bixbyite In2O3, Hg dopant on an In site, charge 0, spin 1/2, on the In site with 6 O at a mean 2.19 Å, about C2 symmetry, nucleus: In with 6 O at 2.13 to 2.23 Å, 2.21 Å from the atom with the most spin, mean of 2 alike by HSE06 hybrid DFT (remark: the isotropic part lacks core polarization) -> principal ¹¹⁵In hyperfine value (smallest in size) -38.4 MHz, principal ¹¹⁵In hyperfine value (middle in size) -41.5 MHz, principal ¹¹⁵In hyperfine value (largest in size) -42.1 MHz